Al(CH₃CH(CH₂)CH₃)2 + RhF₆ → Al(CH₃CH(CH₂)CH₃)2F + RhF₅ (all species adsorbed, RhAl(110), Al/Rh termination) by rev-vdW-DF2 (remark: this method missed its lab check; a lower minimum lies just before the saddle; further bonds break past the saddle; the top lies below the separated reactants or products) => reaction barrier referenced to the separately adsorbed reactants -1.25 eV
reaction Ru(cymene)(chd)* + O* → Ru(cyclo[C(CH(CH2)(CH3))CHCHC(CH3)CHCH])(chd)* + OH* on Ru(10-15), chd: 1,3-cyclohexadiene, cymene: p-cymene by optB88-vdW//rev-vdW-DF2 (remark: the same calculation in rev-vdW-DF2 missed its lab check; close to its periodic image, so may depend on the cell's size; the barrier may be far too high, as the path may not begin at the reactant's lowest pose) => reaction barrier referenced to the separately adsorbed reactants 2.09 eV